Simulation summary

At the DFT (r2SCAN) level, hexagonal tantalum disilicide (at 10 GPa) shows a DOS within ~0.2 eV of E_F of 0.302 states/eV per atom.